When cobalt monoboride (#62) is calculated with r²SCAN, the N(EF) is 0.116 states/eV per atom. When a two-dimensional structure of PdTa2Se6 (#12) (number of layers: 1) is calculated with PBE+D3(BJ), the N(EF) is 0.184 states/eV per atom. We ran PBE on the (100) surface of RuNiGe2 (P21) (14.3 Å film) and found that its N(EF) is 0.452 states/eV per atom. We ran LDA on V2O2ClBr (#25) and found that its N(EF) is 0.860 states/eV per atom, its spin polarization near the Fermi level is 100 % and its largest local spin magnetic moment μ_spin is 2.133 μB. We ran PBE on the Ag2Pd(001) surface (#71) (film 17.3 angstroms in thickness) and found that its N(EF) is 0.281 states/eV per atom. When the Ti2ZrN3(010) surface (#71) (film 8.8 angstroms in thickness) is calculated with PBE, the N(EF) is 0.480 states/eV per atom. When the (11-20) surface of TaMoCN (P3m1) (5.9 Å film) is calculated with PBE (remark: doubtful), the N(EF) is 0.381 states/eV per atom. When a two-dimensional structure of indium monophosphide (#129) (number of layers: 1) is calculated with PBE+D3(BJ) (remark: doubtful), the N(EF) is 0.138 states/eV per atom. We ran PBEsol on the AgSi4(100) surface (#69) (film 4.9 angstroms in thickness) and found that its N(EF) is 0.224 states/eV per atom. When Cr2NiTe4 (#12) is calculated with PBE, the N(EF) is 0.620 states/eV per atom, the spin polarization near the Fermi level is 11.92 % and the largest local spin magnetic moment μ_spin is 2.839 μB. When AlNi2As (#31) is calculated with PBE, the N(EF) is 0.350 states/eV per atom. When the MnCoFe2(110) surface (#123) (film 3.9 angstroms in thickness) is calculated with r²SCAN, the N(EF) is 0.909 states/eV per atom, the spin polarization near the Fermi level is -67.23 % and the largest local spin magnetic moment μ_spin is 3.552 μB. We ran PBEsol on ThCr2Si2-type Ni2BaAs2 and found that its N(EF) is 0.742 states/eV per atom. When SbGaSe2Te (#160) is calculated with optB88-vdW, the N(EF) is 0.150 states/eV per atom. We ran PBE+rVV10L on a two-dimensional structure of CuSnO2 (#8) (number of layers: 1) and found that its N(EF) is 0.278 states/eV per atom. We ran LDA on L12 FeNi3 (Pm-3m) and found that its N(EF) is 0.772 states/eV per atom, its ⟨vF⟩ is 2.914 10⁵ m/s, its spin polarization near the Fermi level is -61.08 % and its largest local spin magnetic moment μ_spin is 2.976 μB. Experiment gives it an ordered moment of 3 μB (for Fe, ordered alloy, approximate value, neutron scattering). When the ordered Ta0.5Nb0.5C(11-20) surface (#187) (film 3.7 angstroms in thickness) is calculated with PBEsol, the N(EF) is 0.277 states/eV per atom. We ran PBEsol on the (010) surface of WCu (Cmme) (8.2 Å film) (remark: doubtful) and found that its N(EF) is 0.679 states/eV per atom.